Simulation summary

We ran SCAN on AgIn (P3m1, No. 156) (-0.8% [0001] uniaxial strain) and found that its volume is 20.7 Å³/atom.
When Mn₂CuAl (Pmmm, No. 47) is calculated with PBEsol, the volume is 12.4 Å³/atom.